First-principles data

- bare monoclinic HfO2(-111), C atom (in C12H10Co2O6; bonded to O, C and 2 Co) of reacted dicobalt hexacarbonyl tert-butylacetylene (rearranged), coverage 0.76 per nm²: r2SCAN on r2SCAN+rVV10 geometries (remark: other products may be lower) Bader atomic charge q(C) in the electronic ground state 0.65 e
- 4H-SiC, interstitial Pt atom, 4H host, defect charge -2: r2SCAN C QTAIM charge (single atom, 2.0 Å from the defect centre, lower-valued of 2 site types there) -2.37 e, partial charge q from Bader analysis of one C atom 2.0 Å away from the defect center, the higher in signed value of 2 types there -2.29 e, Bader effective charge of an individual Si atom at a distance of 2.1 Å from the defect center 1.68 e, average Bader charge of 2 Si atoms 2.3 Å from the defect center 2.73 e, Bader effective charge of an individual C atom at a distance of 2.4 Å from the defect center -2.58 e, Bader effective charge of an individual Si atom at a distance of 2.5 Å from the defect center 2.72 e
- α-cristobalite-type SiO₂(101) with a surface fluorine concentration of 4.9 × 10¹⁸ atoms m⁻², C atom (in C9H17N2Zr; bonded to H, 2 C and Zr; one of 5 alike) of reacted ZrCp(NMe2)3 (split into C9H17FN2Zr (with F from the slab, with no bond to the surface) and C2H6N (on Si)), coverage 0.61 × 10¹⁴ cm⁻²: r2SCAN on r2SCAN+rVV10 geometries (remark: other products may be lower) Bader atomic charge q(C) in the electronic ground state -0.22 e, final-state partial charge on C from Bader analysis, including the charge of the core hole -1.28 e, Bader electrons gained by the adsorbate upon core-hole creation (overestimates the charge transfer) 0.07, range of initial-state C 1s core-level shifts among like atoms (max − min) 0.17 eV
- hydroxylated (1̄11) face of monoclinic-phase ZrO₂ bearing 4.5 bridging OH groups per square nanometer, C atom (bonded to 2 C and 2 Co) of intact adsorbed dicobalt hexacarbonyl tert-butylacetylene, coverage 0.75 × 10¹⁴ cm⁻²: r2SCAN on r2SCAN+rVV10 geometries (remark: at best metastable, as a reacted form is lower) Bader atomic charge q(C) in the electronic ground state -0.35 e